Simulation summary

Calculations on GdLiTe₂ in No. 166 with r²SCAN+rVV10 yield a Gd spin moment magnitude (with SOC) of 7.00 μ_B. With r2SCAN, we obtain for AgPt₂Pd in No. 166 a Pd spin moment magnitude (with SOC) of 0.33 μ_B and a net spin moment μS from a spin-orbit calculation of 0.50 μB per formula unit. With r2SCAN, we obtain for Na₂Cm₂Ti₃O₁₀ in No. 139 a Cm-site μ_spin magnitude (incl. SO coupling) of 6.38 μ_B. With r²SCAN+rVV10, we obtain for Tl₂CmP₂S₇ in No. 12 a Cm-site μ_spin magnitude (incl. SO coupling) of 6.56 μ_B. With r2SCAN, we obtain for IrMoVTa in No. 216 a V spin moment magnitude (with SOC) of 0.76 μ_B, a Mo spin moment magnitude (with SOC) of 0.20 μ_B and a net spin moment μS from a spin-orbit calculation of 0.63 μB per formula unit. Calculations on Co₃NiTlO₈ in No. 12 with r²SCAN+U yield a Ni spin moment magnitude (with SOC) of 1.08 μ_B. With r²SCAN+rVV10, we obtain for SnCrSe₃ in No. 148 a Cr spin moment magnitude (with SOC) of 2.98 μ_B and a net spin moment μS from a spin-orbit calculation of 3.00 μB per formula unit. Calculations on NbWMn4 in F-43m with r2SCAN yield a Mn spin moment magnitude (with SOC) of 2.88 μ_B. With r2SCAN, we obtain for Mn4AuS8 in F-43m a Mn spin moment magnitude (with SOC) of 3.32 μ_B and a net spin moment μS from a spin-orbit calculation of 13.00 μB per formula unit. Calculations on CaFeSnP₃O₁₂ in No. 161 with r²SCAN+U yield a Fe spin moment magnitude (with SOC) of 4.04 μ_B. Calculations on IrCoSrGe₂ in No. 119 with r2SCAN yield a Co spin moment magnitude (with SOC) of 0.63 μ_B. Calculations on Pt₃Pd₂Rh in No. 123 with r2SCAN yield a Rh spin moment magnitude (with SOC) of 0.93 μ_B, a Pd spin moment magnitude (with SOC) of 0.21 μ_B and a net spin moment μS from a spin-orbit calculation of 2.10 μB per formula unit. Calculations on Pu₂O₅ in No. 15 with r²SCAN+U yield an O spin moment magnitude (with SOC) of 0.11 μ_B. Calculations on Np₂O₂Cl₅ in No. 12 with r²SCAN+U yield a Np spin moment magnitude (with SOC) of 2.04 μ_B, an O spin moment magnitude (with SOC) of 0.14 μ_B and a net spin moment μS from a spin-orbit calculation of 4.77 μB per formula unit. With r2SCAN, we obtain for CrRaTeO₆ in No. 5 a Cr spin moment magnitude (with SOC) of 1.64 μ_B. With r2SCAN, we obtain for ZnPt₉Co₂ in No. 123 a Co spin moment magnitude (with SOC) of 2.27 μ_B and a net spin moment μS from a spin-orbit calculation of 5.64 μB per formula unit. Calculations on ZrPuF₇ in No. 4 with r2SCAN yield a Pu spin moment magnitude (with SOC) of 4.23 μ_B and a net spin moment μS from a spin-orbit calculation of 4.86 μB per formula unit. With r2SCAN, we obtain for CrCmOS₂ in No. 12 a Cm-site μ_spin magnitude (incl. SO coupling) of 6.15 μ_B. With r2SCAN, we obtain for Hf3Zr3FeGa2 in P-62m a Fe spin moment magnitude (with SOC) of 1.34 μ_B. Calculations on RuPb₂F₈ in No. 12 with r2SCAN yield a Ru spin moment magnitude (with SOC) of 1.14 μ_B. Calculations on Pd₂Ni₃CuTe₈ in No. 160 with r2SCAN yield a Ni spin moment magnitude (with SOC) of 0.14 μ_B and a net spin moment μS from a spin-orbit calculation of 0.18 μB per formula unit. Calculations on NpLa₃Na₄Te₈ in No. 166 with r²SCAN+rVV10 yield a Np spin moment magnitude (with SOC) of 3.71 μ_B and a net spin moment μS from a spin-orbit calculation of 3.88 μB per formula unit. Calculations on Tl2Co3RuF12 in C2/m with r²SCAN+U yield a Co spin moment magnitude (with SOC) of 2.61 μ_B, a Ru spin moment magnitude (with SOC) of 1.16 μ_B and a net spin moment μS from a spin-orbit calculation of 1.00 μB per formula unit. With r²SCAN+rVV10, we obtain for RuFrCl₆ in No. 166 a Ru spin moment magnitude (with SOC) of 1.78 μ_B. Calculations on Zn₂Pt₉Cr in No. 123 with r2SCAN yield a Cr spin moment magnitude (with SOC) of 2.96 μ_B. With r²SCAN+U, we obtain for TlBi2NiO6 in R3 a Ni spin moment magnitude (with SOC) of 1.73 μ_B, an O spin moment magnitude (with SOC) of 0.17 μ_B and a net spin moment μS from a spin-orbit calculation of 2.99 μB per formula unit. Calculations on Fe₂Zr₄Hf₃ in No. 2 with r2SCAN yield a Fe spin moment magnitude (with SOC) of 1.62 μ_B. With r2SCAN, we obtain for RuCoHfSc in No. 99 a Co spin moment magnitude (with SOC) of 1.21 μ_B. Calculations on PuScBaO₆ in No. 163 with r²SCAN+U yield a Pu spin moment magnitude (with SOC) of 1.13 μ_B and a net spin moment μS from a spin-orbit calculation of 0.96 μB per formula unit. Calculations on Pd₆MnSb in No. 123 with r2SCAN yield a Mn spin moment magnitude (with SOC) of 4.26 μ_B. With r2SCAN, we obtain for Ni₉V₂Hf in No. 123 a V spin moment magnitude (with SOC) of 1.15 μ_B. With r2SCAN, we obtain for Pt₈CrV₂ in No. 12 a V spin moment magnitude (with SOC) of 1.07 μ_B and a Cr spin moment magnitude (with SOC) of 3.15 μ_B.